When a (110)-oriented surface of Cs2SrF4 (cesium strontium fluoride) (space group I4/mmm) is calculated with r2SCAN+rVV10, the surface energy is 0.40 J m-2.
We ran r²SCAN on a (001)-oriented surface of ScPt5Te2 (scandium platinum telluride) (space group I4/mmm) and found that its surface energy is 0.08 J m-2.